crystal	space group	theory	result	experimental value
LiZnP	#186	r2SCAN meta-GGA	total magnetic moment per atom 0.00 Bohr magnetons per atom	-
Cr₂UO₆	#162	r²SCAN+rVV10	ρ 7.34 g cm⁻³; E_compound − E_competing phases -35 meV/atom; energy of cohesion 6.26 eV/atom	Cr2UO6 (phase not stated): density = 7.31 g/cm³ (calculated from X-ray cell, powder X-ray diffraction)
CoCl₂	#137	r2SCAN meta-GGA	E_f -0.99 eV/atom	CoCl2 (R-3m): formation enthalpy = -77.8 kcal/mol (298 K)
Ga(BH₄)Cl₂	#11	PBE+D3	E_f -0.39 eV/atom	-
Be₂BPN₄	#82	r2SCAN meta-GGA	volume 7.2 Å^3/atom	-
RbReO₄	#88	r2SCAN meta-GGA	ρ 4.94 g cm⁻³; energy of cohesion 5.33 eV/atom	density = 4.99 g/cm³ (H0_4)
HoScO₂Cl₂	#11	r²SCAN+rVV10	E_f -3.40 eV/atom	-
Sc₃CNF₂	#160	r²SCAN+rVV10	ρ 3.91 g cm⁻³; E_compound − E_competing phases 35 meV/atom; energy of cohesion 6.41 eV/atom	-
Cs₃OBr	#194	r²SCAN+rVV10	ρ 4.57 g cm⁻³; E_compound − E_competing phases -33 meV/atom; energy of cohesion 2.91 eV/atom	-
YCCl	C2/m	r²SCAN+rVV10	ρ 3.82 g cm⁻³; E_compound − E_competing phases 17 meV/atom; energy of cohesion 6.00 eV/atom; N(EF) 0.24 per eV per atom	-
Be₃CrO₅H	#164	r²SCAN+rVV10	E(lowest non-FM order) − E(FM) -148.1 meV per magnetic atom	-
RhVO4	P21	r2SCAN meta-GGA	ρ 5.96 g cm⁻³; E_compound − E_competing phases -41 meV/atom; energy of cohesion 5.43 eV/atom	-